Calculated properties

| Formula | Space group | System | Functional | Result | measured |
|---|---|---|---|---|---|
| cubic cobalt metal (Co) | #225 | (110) slab | r2SCAN | surface energy σ 2.8 J m⁻² | Co (Fm-3m): mean surface energy = 2.282 J/m² (high temperature, near melting point) |
| hexagonal PrIr3B2 | #191 | - | PBEsol | formation energy -0.6 eV per atom | - |
| CaPd2Au3 | P6/mmm | - | r2SCAN | rigidity modulus 45 GPa; elastic modulus 121 GPa | - |
| LiCdBO3 | P-6 | - | HSE06 | calculated electronic band gap 3.9 eV | - |
| tetragonal BaTi2As2O | #123 | (102) slab | LDA | surface energy σ 1.1 J m⁻² | - |
| tetragonal ZnBeSi2N4 | #82 | - | HSE06+D3 | cell volume per atom 9 A^3/atom | - |
| monoclinic In3Te2Se2 | #12 | - | r2SCAN+rVV10 | magnetic moment 0.0 Bohr magnetons per atom | - |
| cubic SrIrP | #198 | - | r2SCAN | magnetic moment 0.0 Bohr magnetons per atom | - |
| orthorhombic Zr3AlC | #63 | - | PBEsol | magnetic moment 0.0 Bohr magnetons per atom | - |
| monoclinic YGeO | #11 | - | r2SCAN | cell volume per atom 18 A^3/atom | - |
| monoclinic lutetium hafnate (Lu2Hf2O7) | #12 | interstitial Al (Al_i) | the study of a defect (r2SCAN, against HSE06's band edges) | mid-gap defect formation energy in the most favourable chemical-potential limit -1.11 eV; interstitial E_f at EF = Eg/2 (elemental chemical potential) -1.50 eV | - |
| Li2Ni3AlO6 | C2 | - | r2SCAN+U | cell volume per atom 9 A^3/atom | - |
| ScCo2Si2 | I4/mmm | (103) surface, slab: large | r2SCAN | Ead of Cl using r²SCAN -1.81 eV; energy of adsorption of OH (r²SCAN meta-GGA) -1.65 eV; difference in adsorption energy (Cl minus OH) at the r2SCAN level -0.161 eV | - |
| MgBe2Se3 | Cc | (33-1) surface | DD-RSH-CAM, as a correction to r2SCAN | DD-RSH-CAM electron affinity 2.78 eV; DD-RSH-CAM ionization potential of the most stable surface 6.89 eV | - |
| tetragonal Nb3As | #86 | (110) slab | r2SCAN+rVV10 | surface energy σ 1.9 J m⁻² | - |
| monoclinic scandium orthovanadate (ScVO4) | #13 | - | DD-RSH-CAM | calculated bandgap difference (lowest direct − fundamental, DD-RSH-CAM) 0.19 eV | - |